First-principles data

Task: estimate the r²SCAN result for AlIn3N4 [Cm, #8] (remark: signs depend on the cell's orientation).
Answer: Pockels coefficient (r51) 2.14 pm/V, Pockels coefficient (r11) 0.32 pm/V, Pockels coefficient (r53) 0.22 pm/V and Pockels coefficient (r31) -0.20 pm/V